With HSE06 hybrid DFT, we obtain for CuInSe$_{2}$ (110)/Ge (110) a valence band offset E$_{v}$(CuInSe$_{2}$) − E$_{v}$(Ge) of -0.76 eV. Measurements on the interface of Ge with CuInSe2 find a valence band offset of 0.48 eV (in size, amorphous Ge on fractured CuInSe2, staggered gaps, photoemission). Calculations on CuAlS$_{2}$ (110)/BeSe (110) with r²SCAN+rVV10 yield a valence band offset E$_{v}$(CuAlS$_{2}$) − E$_{v}$(BeSe) of 0.54 eV. With r²SCAN+rVV10, we obtain for AlP (110)/InGaP$_{2}$ (100) [zincblende (110)], lattice match 3 (remark: this method missed its lab check) a valence band offset E$_{v}$(AlP) − E$_{v}$(InGaP$_{2}$) of -0.82 eV and a conduction band offset E$_{c}$(AlP) − E$_{c}$(InGaP$_{2}$) of -0.32 eV. With r²SCAN+rVV10 with HSE06 band edges, we obtain for Cmcm SnSe(010) on Pmc21 ScAlN2(010) [wurtzite (10-10)] a valence band offset E$_{v}$(SnSe) − E$_{v}$(ScAlN$_{2}$) of 1.61 eV and a conduction band offset E$_{c}$(SnSe) − E$_{c}$(ScAlN$_{2}$) of -2.11 eV. With r²SCAN+rVV10 with HSE06 band edges, we obtain for AlGaN$_{2}$ (010) [wurtzite (10-10)]/ZnP$_{2}$ (001) a valence band offset E$_{v}$(AlGaN$_{2}$) − E$_{v}$(ZnP$_{2}$) of -1.28 eV and a conduction band offset E$_{c}$(AlGaN$_{2}$) − E$_{c}$(ZnP$_{2}$) of 0.98 eV. Calculations on Ag$_{2}$ZnSnS$_{4}$ (001)/La$_{2}$Sn$_{2}$O$_{7}$ (100) with r²SCAN+rVV10 with HSE06 band edges yield a valence band offset E$_{v}$(Ag$_{2}$ZnSnS$_{4}$) − E$_{v}$(La$_{2}$Sn$_{2}$O$_{7}$) of 0.72 eV and a conduction band offset E$_{c}$(Ag$_{2}$ZnSnS$_{4}$) − E$_{c}$(La$_{2}$Sn$_{2}$O$_{7}$) of -2.39 eV. Calculations on AgCl (110)/Y$_{2}$O$_{3}$ (110) with r²SCAN+rVV10 with HSE06 band edges yield a valence band offset E$_{v}$(AgCl) − E$_{v}$(Y$_{2}$O$_{3}$) of 1.52 eV and a conduction band offset E$_{c}$(AgCl) − E$_{c}$(Y$_{2}$O$_{3}$) of -1.80 eV. Calculations on Fm-3m CeO2(111) on Pmn21 Cu2CdSiSe4(010) with r²SCAN+rVV10 with HSE06 band edges yield a valence band offset E$_{v}$(CeO$_{2}$) − E$_{v}$(Cu$_{2}$CdSiSe$_{4}$) of -2.00 eV and a conduction band offset E$_{c}$(CeO$_{2}$) − E$_{c}$(Cu$_{2}$CdSiSe$_{4}$) of -0.10 eV. With r²SCAN+rVV10 with HSE06 band edges, we obtain for Sc$_{2}$Te$_{3}$ (001)/K$_{2}$S (110) a valence band offset E$_{v}$(Sc$_{2}$Te$_{3}$) − E$_{v}$(K$_{2}$S) of 1.45 eV and a conduction band offset E$_{c}$(Sc$_{2}$Te$_{3}$) − E$_{c}$(K$_{2}$S) of -1.58 eV. Calculations on PrN (100)/CaTe (100) with r²SCAN+rVV10 with HSE06 band edges (remark: 4f levels left out) yield a valence band offset E$_{v}$(PrN) − E$_{v}$(CaTe) of 0.98 eV and a conduction band offset E$_{c}$(PrN) − E$_{c}$(CaTe) of -0.62 eV. With r²SCAN+rVV10 with HSE06 band edges, we obtain for BeTe (110)/ZnSnP$_{2}$ (110) (remark: not checked against measurements) a valence band offset E$_{v}$(BeTe) − E$_{v}$(ZnSnP$_{2}$) of 0.11 eV and a conduction band offset E$_{c}$(BeTe) − E$_{c}$(ZnSnP$_{2}$) of 0.77 eV. Calculations on CaSe (100)/CdGeAs$_{2}$ (100) with r²SCAN+rVV10 with HSE06 band edges yield a valence band offset E$_{v}$(CaSe) − E$_{v}$(CdGeAs$_{2}$) of -1.14 eV and a conduction band offset E$_{c}$(CaSe) − E$_{c}$(CdGeAs$_{2}$) of 1.25 eV.